Simulation summary

Task: estimate the r2SCAN result for the (12-30) surface plane of Ca3 Pd2 Rh1 Sr3 (P-6, no. 174).
Answer: surface energy γ 0.62 J m-2

Task: estimate the r2SCAN result for Al6 Ba4 O14 (I-42m, no. 121).
Answer: volume per atom 17.6 Å3/atom

Task: estimate the r²SCAN+rVV10 result for O3 Rb1 Sb1 (Pn-3, no. 201).
Answer: formation energy per atom -1.81 eV/atom

Task: estimate the r²SCAN+rVV10 result for the (1 1 0) surface plane of Cd14 Ge1 Te16 (I-42m, no. 121).
Answer: surface energy γ 0.39 J m-2